| crystal | space group | case | functional | result |
|---|---|---|---|---|
| In<sub>2</sub>GaAlO<sub>6</sub> | P-6m2 | under 2 GPa | HSE06@PBE | computed band gap E<sub>g</sub> 3.80 eV |
| BaSr<sub>2</sub>VAs<sub>3</sub> | Cmce | - | GGA-PBE | volume per atom 30.5 A^3/atom |